First-principles data

Q: What does r²SCAN on HSE06 geometries give for the Pd-H pair (Pd_Si–H_i) in c-Si (charge 0, spin 1/2, about C1 symmetry, nucleus: Si with 1 H at 1.70 Å, 3 Si at 2.32 to 2.37 Å and 1 Pd at 2.44 Å, 4.04 Å from the atom with the most spin) (remark: the isotropic part lacks core polarization)?
A: The ²⁹Si Fermi contact term is -22.8 MHz and the axial component b of the ²⁹Si hyperfine tensor (A∥ = a + 2b) is -11.2 MHz.